Calculated properties

1. gaseous CrOBr3⁻, triplet, anion of: tribromooxochromium: ωB97M-V//ωB97X-D3(BJ) (remark: the singlet is spin-contaminated, so the true gap is probably about twice this) electronic energy difference (singlet minus triplet) 0.51 eV
2. gaseous Rh(SiH3), name: (silyl)rhodium: B2GP-PLYP-D3(BJ)//ωB97X-D3(BJ) (remark: the singlet is spin-contaminated, so the true gap may differ much) electronic energy difference (singlet minus triplet) 0.27 eV
3. gaseous NiCl2(SMe2), name: dichloro(dimethyl sulfide)nickel: r2SCAN-D4//ωB97X-D3(BJ) (remark: the singlet is spin-contaminated, so the true gap may differ much) electronic energy difference (singlet minus triplet) 0.35 eV
4. gaseous Ru(CO)(PH3), name: carbonyl(phosphine)ruthenium: r2SCAN-D4//ωB97X-D3(BJ) (remark: a ground state's spin is unsure) electronic energy difference (singlet minus triplet) -0.04 eV